{"formula": "Mo adatom on the Al-terminated (001) surface of C2/m Al8Mo3", "case": "ideally cut from the bulk at the most stable terminating plane, unit-cell β of 101°", "xc": "DFT (PBEsol)", "remark": "the same calculation in r2SCAN missed its lab check on pure metals' adatoms; a lower path may exist; uses lower magnetic states in which it wasn't relaxed", "activation energy for migration across [0-10] [eV]": 2.14, "activation energy for diffusion perpendicular to [0-10] (formation + migration), stoichiometric crystal at 300 °C [eV]": 3.09}
{"formula": "tantalum mononitride", "sg": "P-6m2", "case": "titanium diffusion by exchange with a vacancy, substitutional on the Ta site, paired with V_Ta", "xc": "DFT (r2SCAN)", "remark": "not checked against measurements; a lower path may be missing; activation energies built on it missed their lab check", "migration barrier within the (001) plane [eV]": 3.66, "highest transition-state energy among the impurity hops, referenced to the ground-state impurity–vacancy complex [eV]": 2.79}
{"formula": "diffusion of the Al vacancy along the Σ5 (310)[001] symmetric tilt grain boundary in CsCl-type RuAl", "xc": "DFT (PBEsol)", "remark": "not checked against measurements", "[001] migration barrier [eV]": 0.26, "[1-30] migration barrier [eV]": 2.40}
{"formula": "copper dialuminide", "sg": "I4/mcm", "case": "molybdenum diffusion by exchange with a vacancy, substitutional on the Al site, paired with V_Al", "xc": "RPBE on r2SCAN geometries", "remark": "not checked against measurements; activation energies built on it missed their lab check", "migration barrier within the (110) plane [eV]": 1.22, "upper bound on the 3D migration barrier [eV]": 2.43, "highest transition-state energy among the impurity hops, referenced to the ground-state impurity–vacancy complex [eV]": 1.22}
{"formula": "cubic Y2O3", "sg": "Ia-3", "case": "Ge migration by the vacancy mechanism, path: the lowest for long-range travel, on Y's site, paired with a vacancy of Y, charge -2", "xc": "hybrid DFT (HSE06)", "remark": "not checked against measurements", "migration energy barrier [eV]": 2.61}
{"formula": "copper", "sg": "Fm-3m", "case": "tungsten diffusion by exchange with a vacancy, substitutional on the Cu site, paired with V_Cu", "xc": "RPBE on r2SCAN geometries", "remark": "not checked against measurements", "E_m (3D) [eV]": 1.11, "highest transition-state energy among the impurity hops, referenced to the ground-state impurity–vacancy complex [eV]": 1.11, "solute–vacancy binding energy (positive = attractive) [eV]": 0.03}
{"formula": "pentatitanium trisilicide", "sg": "P63/mcm", "case": "migration of the tin interstitial", "xc": "PBEsol on r2SCAN geometries", "remark": "not checked against measurements; a structure wasn't relaxed in its final electronic state", "migration barrier E_m (∥ [001]) [eV]": 2.87, "upper bound on the 3D migration barrier [eV]": 5.67, "dissolution energy of Sn at the rate-limiting saddle point (reference: bulk tin) [eV]": 3.72, "ΔE (true interstitial − most stable form, on a host atom's site) [eV]": 1.18, "interstitial migration energy E_m along a path that never takes a substitutional site [eV]": 1.69}
{"formula": "monoclinic HfO2", "sg": "P21/c", "case": "Ag migration by the interstitial mechanism, path: the lowest for long-range travel within one plane, charge +2", "xc": "DFT (PBEsol)", "remark": "not checked against measurements", "migration energy barrier [eV]": 2.71}
{"formula": "isolated Al adatom on tetragonal D0_22 Al3Ti(001) with Al termination", "case": "ideal bulk truncation, energetically most favorable termination", "xc": "RPBE", "remark": "the same calculation in r2SCAN missed its lab check on pure metals' adatoms", "migration energy barrier [eV]": 0.63, "E_a of diffusion, formation energy included, stoichiometric crystal at 300 °C [eV]": 1.02}
{"formula": "diffusion of the pair of substitutional Ge and a vacancy on Si sites along the Σ5 (310)[001] symmetric tilt grain boundary in diamond-cubic Si", "case": "defect charge 0", "xc": "DD-PBE0", "remark": "not checked against measurements; its electronic state is unsure; not relaxed in its magnetic state", "[001] migration barrier [eV]": 2.46, "excess migration barrier over bulk for the easiest direction [eV]": 1.76, "migration barrier in the easiest direction minus the bulk's, plus the segregation energy [eV]": 0.13}
{"formula": "Si adatom on the mixed Hf–Si termination of C49-phase HfSi2(001)", "case": "without surface reconstruction", "xc": "DFT (PBEsol)", "remark": "the same calculation in r2SCAN missed its lab check on pure metals' adatoms; a lower path may exist; this ideal face wouldn't be stable in equilibrium", "activation energy for migration across [100] [eV]": 1.73, "hopping barrier across [100] measured from the deepest metastable state on the hop path [eV]": 1.38}
{"formula": "titanium disilicide", "sg": "Fddd", "case": "migration of the indium interstitial, lattice parameters a < b < c", "xc": "DFT (r2SCAN)", "remark": "not checked against measurements", "migration barrier E_m (∥ [10-1]) [eV]": 1.61, "E_m (3D) [eV]": 1.64, "dissolution energy of In at the rate-limiting saddle point (reference: bulk indium) [eV]": 5.43}
{"formula": "Hf surface vacancy on FeB-structured HfSi(110) with mixed Hf–Si termination", "case": "without surface reconstruction", "xc": "DFT (r2SCAN)", "remark": "this method missed its lab check on pure metals' adatoms; another, rearranged cut of this plane is lower; this ideal face wouldn't be stable in equilibrium", "energy barrier to migration parallel to [001] [eV]": 3.80}
{"formula": "the Al vacancy on Al-terminated D022 Al3Nb(001)", "case": "ideal cut, lowest-energy termination", "xc": "RPBE", "remark": "the same calculation in r2SCAN missed its lab check on pure metals' adatoms; this ideal face wouldn't be stable in equilibrium", "migration energy barrier [eV]": 0.40}
{"formula": "diffusion of the Rh self-interstitial along the coincidence interface of RhAl(110) with O-terminated α-quartz SiO2(0001)", "case": "10:6 supercell match, relative rotation 0°, with the strain (0.9% and -1.1%) applied to SiO2", "xc": "RPBE", "remark": "the same calculation in r2SCAN missed its lab check; an idealized interface; metastable, as the host can rebuild around the defect; not relaxed in its magnetic state", "[1-10] migration barrier [eV]": 2.04, "excess migration barrier over bulk for the easiest direction [eV]": 1.56, "migration barrier in the easiest direction minus the bulk's, plus the segregation energy [eV]": -3.94}
{"formula": "zirconium disilicide", "sg": "Cmcm", "case": "silicon monovacancy", "xc": "DFT (r2SCAN)", "remark": "this method missed its lab check on diffusion in compounds", "migration barrier along the a axis [eV]": 1.37, "activation energy for diffusion along a (formation + migration), stoichiometric crystal at 300 °C [eV]": 2.47, "E_m (∥ a) from the lowest metastable minimum on the path [eV]": 0.87, "migration energy E_m (∥ b) [eV]": 1.60, "b-axis diffusion activation energy, E_f + E_m, stoichiometric crystal at 300 °C [eV]": 2.70, "migration energy along the c axis [eV]": 0.37}
{"formula": "body-centered cubic niobium metal", "case": "diffusion of the Ge_Nb-V_Nb complex, path: the lowest for long-range travel", "xc": "DFT (PBEsol)", "remark": "an unconfirmed saddle", "migration energy barrier [eV]": 0.60}
{"formula": "diffusion of the Mo self-interstitial along the coincidence interface of tetragonal MoSi2(110) with Ti(0001)", "case": "coincidence lattice with 4:9 surface cells, θ = 0.1°, ε(Ti) = 2.8%, 2.5%", "xc": "DFT (r2SCAN)", "remark": "this method missed its lab check; an idealized interface; metastable, as the host can rebuild around the defect", "[-111] migration barrier [eV]": 0.80, "in-plane hopping barrier perpendicular to [-111] [eV]": 0.80, "excess migration barrier over bulk for the easiest direction [eV]": -0.58, "migration barrier in the easiest direction minus the bulk's, plus the segregation energy [eV]": -6.20}
{"formula": "wurtzite aluminum nitride", "case": "migration of the helium interstitial, path: the lowest for long-range travel along one line, charge 0", "xc": "hybrid DFT (HSE06)", "remark": "not checked against measurements", "migration energy barrier [eV]": 1.73, "volume of migration, defined as +∂E_m/∂p [Å^3]": 1.9, "dE_m/dε for in-plane biaxial strain, (001) plane (ε > 0 in tension) [meV/%]": -131, "strain sensitivity of the diffusion (migration) barrier, ∂E_m/∂ε, uniaxial stress along [100], tension positive [meV/%]": -46}
{"formula": "CoSi2", "sg": "Fm-3m", "case": "Ag migration by the interstitial mechanism", "xc": "PBEsol on r2SCAN geometries", "remark": "not checked against measurements; a lower path may be missing", "E_m (3D) [eV]": 2.94, "dissolution energy of Ag at the rate-limiting saddle point (reference: bulk silver) [eV]": 5.01, "interstitial migration energy E_m along a path that never takes a substitutional site [eV]": 3.43}
{"formula": "Au", "sg": "Fm-3m", "case": "V migration by the vacancy mechanism, path: the lowest for long-range travel, on Au's site, paired with a vacancy of Au", "xc": "DFT (PBEsol)", "migration energy barrier [eV]": 1.21}
{"formula": "Au vacancy on Al-terminated P21/m AuAl(001)", "case": "ideally cut from the bulk at the most stable terminating plane, unit-cell β of 92°", "xc": "RPBE", "remark": "the same calculation in r2SCAN missed its lab check on pure metals' adatoms; its lowest form is Au vacancy plus Al on Au's site plus Au on Al's site; a lower path may exist; may depend on the cell's size; this ideal face wouldn't be stable in equilibrium", "energy barrier to migration parallel to [010] [eV]": 0.88, "migration energy barrier E_m along [010] with respect to the path's lowest metastable configuration [eV]": 0.35, "E_TS − E(unreconstructed defect) for migration along [010] [eV]": 0.19}
{"formula": "niobium mononitride", "sg": "P-6m2", "case": "cobalt diffusion by exchange with a vacancy, substitutional on the Nb site, paired with V_Nb", "xc": "optB86b-vdW on r2SCAN geometries", "remark": "not checked against measurements; activation energies built on it missed their lab check", "migration barrier within the (001) plane [eV]": 2.83, "upper bound on the 3D migration barrier [eV]": 3.70, "highest transition-state energy among the impurity hops, referenced to the ground-state impurity–vacancy complex [eV]": 1.76}
{"formula": "diffusion of the O self-interstitial in bulk corundum Al2O3", "case": "charge -2", "xc": "DD-PBE0", "remark": "not checked against measurements; no finite-size charge correction", "activation energy for migration [eV]": 0.52}